Calculated properties

orthorhombic AlInSr2O5 (Pnma) / DFT-r2SCAN / enthalpy of formation: -2.83 eV atom⁻¹
triclinic Cu5Te2F (P1) / r2SCAN+rVV10 / enthalpy of formation: -0.35 eV atom⁻¹
orthorhombic In2TiC (Pmmn) / DFT-r2SCAN / enthalpy of formation: -0.48 eV atom⁻¹
triclinic MoSnBaO6 (P-1) / DFT-r2SCAN / enthalpy of formation: -2.28 eV atom⁻¹
cubic SnNbMn2 (Fm-3m) / r2SCAN+rVV10 / enthalpy of formation: -0.15 eV atom⁻¹
orthorhombic ordered Ta0.125Nb0.875Mn2Sn (Pmm2) / DFT-r2SCAN / enthalpy of formation: -0.12 eV atom⁻¹
Ni3Pd5Cu4 (P4/mmm) / DFT-PBEsol / enthalpy of formation: -0.04 eV atom⁻¹
trigonal MgSb5 (P-3m1) / r2SCAN+rVV10 / enthalpy of formation: -0.02 eV atom⁻¹
MgNiFeRuO6 (R3) / DFT-r2SCAN / enthalpy of formation: -1.64 eV atom⁻¹
tetragonal AlCu4Te5 (I-4) / BEEF-vdW / enthalpy of formation: -0.15 eV atom⁻¹
HfV2 (I41/amd) / DFT-r2SCAN / enthalpy of formation: 0.03 eV atom⁻¹
monoclinic Cu2Ca2O5 (C2/c) / DFT-r2SCAN / enthalpy of formation: -1.84 eV atom⁻¹
Ti2NbMo (Imm2) / DFT-r2SCAN / enthalpy of formation: 0.02 eV atom⁻¹
orthorhombic IrCuO2 (Pmmm) / DFT-r2SCAN / enthalpy of formation: -0.60 eV atom⁻¹
2H-NbSe2 / r2SCAN+rVV10 / enthalpy of formation: -1.01 eV atom⁻¹
tetragonal MoScAgO5 (P-4) / DFT-r2SCAN / enthalpy of formation: -2.25 eV atom⁻¹